DFT results

PBE gives a lead dopant on a tin site in a sheet of P1 S3 Sn1 (1 in 6) an electron affinity (EA) of 4.15 eV.

HSE06 gives the (110) surface of half-Heusler ScPdSb (F-43m) (4.4 Å film) an electron affinity (EA) of 3.25 eV.

r2SCAN predicts that Bi2 O6 Sr1(11-20) surface (P-31m, no. 162) (8.4 Å film) has an electron affinity (EA) of 5.97 eV.

r2SCAN gives Mg1 S2(11-20) surface (R-3m, no. 166) (7.9 Å film) an electron affinity (EA) of 3.91 eV.